{"formula": "amorphous Si0.7Lu0.3O1.13N0.48 on 4H-SiC", "xc": "DFT-r2SCAN", "remark": "a learned potential made the glass", "insulator density [g/cm3]": 4.48, "ion-clamped dielectric constant of the insulator": 3.01}